At the r2SCAN meta-GGA level, orthorhombic CsCoS2 (Immm) (remark: without LO-TO splitting) shows a highest optical phonon frequency at Γ of 395 cm^-1.
At the HSE06 hybrid DFT level, monoclinic LaHS2 (P21/m) (-1% uniaxial strain along [100]) shows a first-shell H bond distance (max.) of 1.341 angstrom and a mean lateral strain ε_lat of 0.363 %.
According to r2SCAN+SOC, AuCuAl2Te4 (I-42m) has an electron effective mass of 0.11 m_e.
At the r2SCAN0+SOC level, rhombohedral ordered Cd0.8Mg0.2S0.8Se0.2 (R3m) shows a calculated bandgap of 2.7 eV.